Simulation summary

Task: estimate the DFT (r2SCAN) result for C on O's site in HfO2 (Pca21) (on the O site with 4 Hf neighbours at a mean 2.18 Å, net spin 0 μB at charge +2 and 1 μB at charge +1, in a metastable form at charge +1) (remark: it has rearranged away from the named sites; such barriers missed their lab check, and real ones can be far lower).
Answer: Marcus capture barrier (electron capture at charge +2) 0.01 eV, classical capture barrier from the configuration-coordinate curves (hole capture at charge +1) 1.75 eV and Marcus capture barrier (hole capture at charge +1) 1.61 eV